Computed values

With PBE, we obtain for intermetallic TiNb (No. 65) a lattice parameter a of 3.271 Å, a lattice constant b of 4.634 Å and a length of lattice vector c of 4.642 Å.

Calculations on the copper indium oxide CuIn₂O₄ (No. 141) with PBEsol yield a lattice parameter a of 6.301 Å and a length of lattice vector c of 8.914 Å.

Calculations on a substitutional B impurity at the Si site in SnSiO₄ (No. 7) (substitution level 1/4) with LDA yield a lattice parameter a of 5.152 Å, a lattice constant b of 8.145 Å, a length of lattice vector c of 3.974 Å, an average distance from the impurity site to the 4 nearest atoms of 1.470 Å and a volumetric strain based on volume per atom of -8.735 %.

With PBEsol, we obtain for a substitutional Al impurity at the Pb site in lead silicide PbSi₅ (No. 156) (substitution level 1/4) a lattice parameter a of 3.944 Å, a length of lattice vector c of 9.903 Å, an average distance from the impurity site to the 4 nearest atoms of 2.411 Å and a volumetric strain based on volume per atom of -2.127 %.

In experiments on ZrTiO4 (orthorhombic, Pbcn), the density is 5.15 g/cm³ (theoretical density from unit cell). With PBE, we obtain for the zirconium titanium oxide ZrTiO₄ (No. 12) a lattice parameter a of 10.99 Å, a lattice constant b of 3.918 Å, a length of lattice vector c of 7.833 Å, a crystallographic density Dx of 4.286 g/cm3, a ⟨dNN⟩ of 1.981 Å and a conventional unit cell angle β of 111.0 degrees.

With PBEsol, we obtain for an isolated sheet of tungsten telluride WTe₂ a lattice parameter a of 3.429 Å, a lattice constant b of 6.239 Å and a thickness d from the bottommost to the topmost atom of 4.158 Å.

With PBE+D3(BJ), we obtain for V substituting for Ta in TaWS4 (P-6m2) (1 in 4) a lattice parameter a of 3.211 Å, a length of lattice vector c of 11.99 Å, an average distance from the impurity site to the 6 nearest atoms of 2.387 Å and a volumetric strain based on volume per atom of -1.377 %.

In experiments on TlBiTe2 (R-3m), a = 4.526, c = 23.116 Å (CsCl2I type) and the density is 8.06 g/cm³. With PBEsol, we obtain for the thallium bismuth telluride TlBiTe₂ (No. 166) a lattice parameter a of 4.500 Å, a length of lattice vector c of 23.09 Å, a crystallographic density Dx of 8.226 g/cm3, a ⟨dNN⟩ of 3.188 Å and a shortest interatomic distance of 3.140 Å.